Ac4TeSeS4 [P2/m], gap: HSE06, wavelength: 589, thickness: 500 by r2SCAN with spin-orbit coupling, by independent particles and with the shift to HSE06's gap, at 589 nm → index of refraction at λ = 589 nm with spin–orbit interaction (if hν is below the direct bandgap) 2.54, birefringence at 589 nm (if below the direct band gap, with SOC) 0.038
Ba7Hf4O17 [No. 15], gap: HSE06, wavelength: 589, thickness: 500 by r2SCAN with spin-orbit coupling, by independent particles and with the shift to HSE06's gap, at 589 nm → index of refraction at λ = 589 nm with spin–orbit interaction (if hν is below the direct bandgap) 2.00, birefringence at 589 nm (if below the direct band gap, with SOC) 0.011